First-principles data

crystal  space group  system  method  average volume per atom [A^3/atom]
orthorhombic ordered W0.5Mo0.5O3  Amm2, no. 38  (001) plane strained biaxially by +1%  DFT-PBEsol  14